ZnO, As_O center
functional: DFT-HSE06
remark: not checked against measurements
E_ZPL (hole capture, initial charge -1): 1.92 eV
E_rel (h⁺ capture at q = -1): 0.59 eV
mean energy of the phonons coupled to hole capture by a centre of charge -1: 51 meV
lower bound on the Huang–Rhys factor S for hole capture in charge state -1: 11.5
classical barrier for nonradiative hole capture in charge state -1: 0.74 eV
Eem (radiative h⁺ capture, initial charge -1): 1.33 eV

2H-WSe2, Sb_W center
functional: DFT-HSE06
remark: this method missed its lab check on levels
zero-phonon energy for electron capture at a centre of charge 0: 0.98 eV
dFC (electron capture, initial charge state 0): 0.04 eV
emission peak energy for radiative electron capture in charge state 0: 0.93 eV
300 K emission peak width (FWHM) for capture of a CBM electron by the 0 charge state: 0.11 eV

Ge, Nb_Ge center
functional: DFT-HSE06
remark: an unsure finite-size correction; a charge may not be stable; this method missed its lab check on levels
E_ZPL (hole capture, initial charge -1): 0.45 eV

GeAsSe (space group Pnna, #52), P_Se center
functional: DFT-HSE06
remark: not checked against measurements
zero-phonon energy for electron capture at a centre of charge 0: 1.17 eV
dFC (electron capture, initial charge state 0): 0.20 eV
average phonon energy ⟨ħω⟩ for electron trapping at a defect of charge 0: 26 meV
lower limit of the Huang-Rhys parameter for electron capture at q = 0: 7.6
classical NMP barrier (e⁻ capture, initial charge state 0): 1.19 eV
emission peak energy for radiative electron capture in charge state 0: 0.97 eV

h-BN (space group P6_3/mmc, #194), vanadium-for-B substitution
functional: r²SCAN+rVV10 with HSE06 band edges
remark: this method missed its lab check on levels
zero-phonon energy for electron capture at a centre of charge +1: 3.28 eV
dFC (electron capture, initial charge state +1): 0.42 eV
average phonon energy ⟨ħω⟩ for electron trapping at a defect of charge +1: 135 meV
lower limit of the Huang-Rhys parameter for electron capture at q = +1: 3.1
classical NMP barrier (e⁻ capture, initial charge state +1): 4.85 eV
300 K emission peak width (FWHM) for capture of a CBM electron by the +1 charge state: 0.56 eV

HfZrO4 (space group P-1, #2), C_O center, ordered alloy, 2i site coordinated by 1 Hf, 2 Zr and 1 O, mean distance 2.20 Å
functional: DD-RSH-CAM
zero-phonon energy for electron capture at a centre of charge +4: 3.26 eV
dFC (electron capture, initial charge state +4): 1.26 eV
average phonon energy ⟨ħω⟩ for electron trapping at a defect of charge +4: 98 meV
lower limit of the Huang-Rhys parameter for electron capture at q = +4: 12.8
classical NMP barrier (e⁻ capture, initial charge state +4): 0.80 eV
emission peak energy for radiative electron capture in charge state +4: 2.00 eV

tungstenite (WS2) (space group P6_3/mmc, #194), As_W center
functional: r²SCAN+rVV10 with HSE06 band edges
remark: this method missed its lab check on levels
zero-phonon energy for electron capture at a centre of charge 0: 1.16 eV
dFC (electron capture, initial charge state 0): 0.02 eV
300 K emission peak width (FWHM) for capture of a CBM electron by the 0 charge state: 0.08 eV

zinc-blende AlP (space group F-43m), Fe on Al's site
functional: DFT-HSE06
remark: this method missed its lab check on levels
E_ZPL (hole capture, initial charge -1): 1.18 eV
E_rel (h⁺ capture at q = -1): 0.16 eV
mean energy of the phonons coupled to hole capture by a centre of charge -1: 50 meV
lower bound on the Huang–Rhys factor S for hole capture in charge state -1: 3.1
classical barrier for nonradiative hole capture in charge state -1: 1.66 eV
Eem (radiative h⁺ capture, initial charge -1): 1.02 eV

CuAu-ordered GaAlAs2, C_Al center, atomically ordered alloy
functional: DD-RSH-CAM
remark: this method missed its lab check on levels
E_ZPL (hole capture, initial charge 0): 1.35 eV
E_rel (h⁺ capture at q = 0): 0.19 eV
mean energy of the phonons coupled to hole capture by a centre of charge 0: 30 meV
lower bound on the Huang–Rhys factor S for hole capture in charge state 0: 6.4
classical barrier for nonradiative hole capture in charge state 0: 1.78 eV
Eem (radiative h⁺ capture, initial charge 0): 1.16 eV

Si2ON2 (space group Cmc21), interstitial Al
functional: DD-RSH-CAM
remark: a lower state may be missing; this method missed its lab check on levels
zero-phonon energy for electron capture at a centre of charge +2: 4.72 eV
dFC (electron capture, initial charge state +2): 1.69 eV
average phonon energy ⟨ħω⟩ for electron trapping at a defect of charge +2: 59 meV
lower limit of the Huang-Rhys parameter for electron capture at q = +2: 28.6
classical NMP barrier (e⁻ capture, initial charge state +2): 1.36 eV
emission peak energy for radiative electron capture in charge state +2: 3.03 eV

Zn2SnO4 (space group P4122), Bi on Zn's site, on the 4c site with 4 O neighbours at a mean 1.99 Å
functional: r²SCAN with HSE06 band edges
zero-phonon energy for electron capture at a centre of charge +2: 2.45 eV
dFC (electron capture, initial charge state +2): 0.58 eV
average phonon energy ⟨ħω⟩ for electron trapping at a defect of charge +2: 75 meV
lower limit of the Huang-Rhys parameter for electron capture at q = +2: 7.7
classical NMP barrier (e⁻ capture, initial charge state +2): 1.52 eV
300 K emission peak width (FWHM) for capture of a CBM electron by the +2 charge state: 0.52 eV

gamma-InSe (space group R3m, #160), N_Se center, 3a site, CN = 3 (In), d_avg = 2.65 Å
functional: DFT-HSE06
remark: not checked against measurements
zero-phonon energy for electron capture at a centre of charge 0: 0.86 eV
dFC (electron capture, initial charge state 0): 0.17 eV
average phonon energy ⟨ħω⟩ for electron trapping at a defect of charge 0: 22 meV
lower limit of the Huang-Rhys parameter for electron capture at q = 0: 7.7
classical NMP barrier (e⁻ capture, initial charge state 0): 0.69 eV
emission peak energy for radiative electron capture in charge state 0: 0.69 eV

In3AlAs4 (space group P-43m, #215), Cr_In center, atomically ordered alloy
functional: DFT-HSE06
remark: this method missed its lab check on levels
E_ZPL (hole capture, initial charge -1): 0.54 eV
E_rel (h⁺ capture at q = -1): 0.18 eV
mean energy of the phonons coupled to hole capture by a centre of charge -1: 22 meV
lower bound on the Huang–Rhys factor S for hole capture in charge state -1: 8.1
classical barrier for nonradiative hole capture in charge state -1: 0.18 eV
Eem (radiative h⁺ capture, initial charge -1): 0.36 eV

ZnTe, H_Te center
functional: r²SCAN+rVV10 with HSE06 band edges
remark: this method missed its lab check on levels
E_ZPL (hole capture, initial charge -2): 1.74 eV
E_rel (h⁺ capture at q = -2): 0.35 eV
mean energy of the phonons coupled to hole capture by a centre of charge -2: 28 meV
classical barrier for nonradiative hole capture in charge state -2: 1.39 eV
PL FWHM (300 K, hole capture, initial charge -2): 0.33 eV

Pb2ZrTiO6 (space group R3m), interstitial Cr
functional: DFT-HSE06
remark: a lower state may be missing; this method missed its lab check on levels
zero-phonon energy for electron capture at a centre of charge +3: 1.99 eV
dFC (electron capture, initial charge state +3): 0.62 eV
average phonon energy ⟨ħω⟩ for electron trapping at a defect of charge +3: 63 meV
classical NMP barrier (e⁻ capture, initial charge state +3): 0.76 eV
emission peak energy for radiative electron capture in charge state +3: 1.37 eV
300 K emission peak width (FWHM) for capture of a CBM electron by the +3 charge state: 0.51 eV

rutile SnO2 (space group P42/mnm), Cd on Sn's site
functional: DFT-HSE06
zero-phonon energy for electron capture at a centre of charge -1: 1.57 eV
dFC (electron capture, initial charge state -1): 0.64 eV
average phonon energy ⟨ħω⟩ for electron trapping at a defect of charge -1: 70 meV
lower limit of the Huang-Rhys parameter for electron capture at q = -1: 9.2
classical NMP barrier (e⁻ capture, initial charge state -1): 0.34 eV
emission peak energy for radiative electron capture in charge state -1: 0.93 eV

Si, Ni_Si center
functional: DFT-HSE06
remark: this method missed its lab check on levels
E_ZPL (hole capture, initial charge -1): 0.60 eV

InP, Ir_In center
functional: r²SCAN+rVV10 with HSE06 band edges
E_ZPL (hole capture, initial charge 0): 0.78 eV
E_rel (h⁺ capture at q = 0): 0.20 eV
mean energy of the phonons coupled to hole capture by a centre of charge 0: 24 meV
lower bound on the Huang–Rhys factor S for hole capture in charge state 0: 8.1
classical barrier for nonradiative hole capture in charge state 0: 0.43 eV
PL FWHM (300 K, hole capture, initial charge 0): 0.25 eV

ZnInGaO4 (space group R3m), Ce on Zn's site
functional: DFT-HSE06
remark: not checked against measurements
E_ZPL (hole capture, initial charge +1): 2.21 eV
E_rel (h⁺ capture at q = +1): 1.10 eV
mean energy of the phonons coupled to hole capture by a centre of charge +1: 69 meV
lower bound on the Huang–Rhys factor S for hole capture in charge state +1: 15.9
classical barrier for nonradiative hole capture in charge state +1: 0.28 eV
Eem (radiative h⁺ capture, initial charge +1): 1.11 eV

ZrO2 (space group Pca21), Pt on Zr's site
functional: DD-RSH-CAM
remark: a charge may not be stable
E_ZPL (hole capture, initial charge -1): 3.42 eV
E_rel (h⁺ capture at q = -1): 1.77 eV
mean energy of the phonons coupled to hole capture by a centre of charge -1: 49 meV
lower bound on the Huang–Rhys factor S for hole capture in charge state -1: 36.1
classical barrier for nonradiative hole capture in charge state -1: 0.39 eV
Eem (radiative h⁺ capture, initial charge -1): 1.65 eV

m-HfO2, Au_Hf center
functional: r²SCAN with HSE06 band edges
remark: a charge may not be stable
E_ZPL (hole capture, initial charge -2): 3.28 eV
E_rel (h⁺ capture at q = -2): 1.07 eV
mean energy of the phonons coupled to hole capture by a centre of charge -2: 61 meV
lower bound on the Huang–Rhys factor S for hole capture in charge state -2: 17.5
classical barrier for nonradiative hole capture in charge state -2: 1.14 eV
PL FWHM (300 K, hole capture, initial charge -2): 0.66 eV

zinc-blende BP, Si_i center
functional: r²SCAN with HSE06 band edges
remark: a lower state may be missing; an unsure finite-size correction
zero-phonon energy for electron capture at a centre of charge +2: 1.09 eV

corundum (Al2O3), Ta_Al center
functional: DD-RSH-CAM
E_ZPL (hole capture, initial charge +1): 5.55 eV
E_rel (h⁺ capture at q = +1): 1.22 eV
mean energy of the phonons coupled to hole capture by a centre of charge +1: 94 meV
lower bound on the Huang–Rhys factor S for hole capture in charge state +1: 13.0
classical barrier for nonradiative hole capture in charge state +1: 3.84 eV
Eem (radiative h⁺ capture, initial charge +1): 4.33 eV

FeSi-type RuSi (space group P2_13, #198), Co_i center
functional: DFT-HSE06
remark: an unsure finite-size correction; a lower state may be missing; a charge may not be stable; this method missed its lab check on levels
E_ZPL (hole capture, initial charge 0): 0.39 eV
E_rel (h⁺ capture at q = 0): 0.14 eV
mean energy of the phonons coupled to hole capture by a centre of charge 0: 34 meV
lower bound on the Huang–Rhys factor S for hole capture in charge state 0: 4.0
classical barrier for nonradiative hole capture in charge state 0: 0.12 eV
Eem (radiative h⁺ capture, initial charge 0): 0.25 eV

zinc-blende SiC, In_C center
functional: DD-RSH-CAM
remark: this method missed its lab check on levels
E_ZPL (hole capture, initial charge -1): 2.19 eV
E_rel (h⁺ capture at q = -1): 0.32 eV
mean energy of the phonons coupled to hole capture by a centre of charge -1: 73 meV
lower bound on the Huang–Rhys factor S for hole capture in charge state -1: 4.4
classical barrier for nonradiative hole capture in charge state -1: 2.75 eV
Eem (radiative h⁺ capture, initial charge -1): 1.87 eV

GeSi3 (space group P-4m2), Fe on Ge's site, an ordered alloy
functional: r²SCAN with HSE06 band edges
remark: this method missed its lab check on levels
E_ZPL (hole capture, initial charge -1): 0.70 eV
E_rel (h⁺ capture at q = -1): 0.14 eV
mean energy of the phonons coupled to hole capture by a centre of charge -1: 28 meV
lower bound on the Huang–Rhys factor S for hole capture in charge state -1: 5.1
classical barrier for nonradiative hole capture in charge state -1: 0.53 eV
PL FWHM (300 K, hole capture, initial charge -1): 0.21 eV

InAl7N8 (space group Cm), W on Al's site, an ordered alloy, on the 4b site with 4 N neighbours at a mean 1.90 Å
functional: DD-RSH-CAM
zero-phonon energy for electron capture at a centre of charge +2: 2.63 eV
dFC (electron capture, initial charge state +2): 0.76 eV
average phonon energy ⟨ħω⟩ for electron trapping at a defect of charge +2: 93 meV
lower limit of the Huang-Rhys parameter for electron capture at q = +2: 8.2
classical NMP barrier (e⁻ capture, initial charge state +2): 1.14 eV
emission peak energy for radiative electron capture in charge state +2: 1.87 eV

C-type Dy2O3, Si on Dy's site, on the 24d site with 6 O neighbours at a mean 2.28 Å
functional: DFT-HSE06
remark: this method missed its lab check on levels
E_ZPL (hole capture, initial charge 0): 4.85 eV
E_rel (h⁺ capture at q = 0): 0.96 eV
mean energy of the phonons coupled to hole capture by a centre of charge 0: 51 meV
lower bound on the Huang–Rhys factor S for hole capture in charge state 0: 18.9
classical barrier for nonradiative hole capture in charge state 0: 3.93 eV
Eem (radiative h⁺ capture, initial charge 0): 3.89 eV

GaN, Hg_Ga center
functional: r²SCAN with HSE06 band edges
remark: this method missed its lab check on levels
zero-phonon energy for electron capture at a centre of charge 0: 2.28 eV
dFC (electron capture, initial charge state 0): 0.32 eV
average phonon energy ⟨ħω⟩ for electron trapping at a defect of charge 0: 60 meV
lower limit of the Huang-Rhys parameter for electron capture at q = 0: 5.3
classical NMP barrier (e⁻ capture, initial charge state 0): 3.05 eV
300 K emission peak width (FWHM) for capture of a CBM electron by the 0 charge state: 0.36 eV

GaP, Cr_Ga center
functional: DD-RSH-CAM
remark: this method missed its lab check on levels
zero-phonon energy for electron capture at a centre of charge 0: 1.43 eV
dFC (electron capture, initial charge state 0): 0.20 eV
average phonon energy ⟨ħω⟩ for electron trapping at a defect of charge 0: 33 meV
lower limit of the Huang-Rhys parameter for electron capture at q = 0: 6.0
classical NMP barrier (e⁻ capture, initial charge state 0): 1.93 eV
emission peak energy for radiative electron capture in charge state 0: 1.24 eV

B-Ta2O5, Cr_Ta center
functional: DFT-HSE06
remark: this method missed its lab check on levels
zero-phonon energy for electron capture at a centre of charge -1: 2.84 eV
dFC (electron capture, initial charge state -1): 1.29 eV
average phonon energy ⟨ħω⟩ for electron trapping at a defect of charge -1: 85 meV
lower limit of the Huang-Rhys parameter for electron capture at q = -1: 15.1
classical NMP barrier (e⁻ capture, initial charge state -1): 0.47 eV
emission peak energy for radiative electron capture in charge state -1: 1.55 eV

ScAl7N8 (space group Cm, #8), C_Al center, ordered alloy, Wyckoff position 2a, coordinated by 4 N at an average distance of 1.91 Å
functional: r²SCAN with HSE06 band edges
remark: this method missed its lab check on levels
E_ZPL (hole capture, initial charge -1): 3.25 eV
E_rel (h⁺ capture at q = -1): 1.02 eV
mean energy of the phonons coupled to hole capture by a centre of charge -1: 101 meV
classical barrier for nonradiative hole capture in charge state -1: 1.21 eV
PL FWHM (300 K, hole capture, initial charge -1): 0.77 eV